Calculated properties

* ZrVMn4 [F-43m, No. 216], neutral antisite vanadium on the Zr sublattice, 24-atom cell, from the pure elements: MACE-MPA-0 (machine-learned potential) formation energy 0.27 eV
* Sc2Pt5Ge [Pbam, No. 55], Au substituting for Pt (site 2 of 3), 10% Au: r2SCAN DOS within ~0.4 eV of EF 0.431 states/eV per atom
* Ti2NiSi2 [P4/mbm, No. 127]: PBEsol stiffness matrix element C33 251.6 GPa, stiffness matrix element C44 137.3 GPa, Hill-averaged Poisson ratio 0.238, speed of sound (longitudinal, polycrystalline) 7.849 km/s, vt (polycrystal) 4.602 km/s, Debye temperature from elastic constants 637.0 K
* TiTa5 [P21/m, No. 11], W substituting for Ti, 1 in 4: OFR2 DOS within ~0.4 eV of EF 1.372 states/eV per atom